Computed values

With rev-vdW-DF2, we obtain for H2 on Ir(111) with 15.5 preadsorbed Zn atoms per nm² (cell cross-section 1.03 nm^2) a H–H bond distance in the adsorbate of 0.75 Å.